With MACE-MPA-0 (machine-learned potential), we obtain for a (1 0 0) slab of orthorhombic TiNiGeSi [Pmn21, orthorhombic] (t_film = 3.8 Å) a surface energy per unit area of 1.19 J/m².
With AM05, we obtain for a (11-20) slab of trigonal Cd4S3Se [P3m1, trigonal] (t_film = 4.2 Å) an electron affinity of 3.53 eV.
With PBE+D3(BJ), we obtain for a neutral vacant Cl site (Va_{Cl}) (site 4 of 4) in monoclinic HfTiCl8 [P2, monoclinic] (30-atom simulation cell) a mean outward relaxation of the nearest neighbours around the defect of 0.291 Å and a max. displacement of host atoms of 0.322 Å.
With r²SCAN, we obtain for rhombohedral Ge4Si3C [R3m, rhombohedral] a DOS near E_F (about ±0.2 eV) of 0.065 states/eV per atom.